When a sheet of rhombohedral Bi2Se3 (space group R-3m) (3 layers) is calculated with HSE03, the electron affinity is 5.09 eV.
When a (112̄0) slab of HgZnSe₂ (space group P3m1, no. 156) (thickness t = 4.1 Å) is calculated with PBEsol, the electron affinity is 3.82 eV.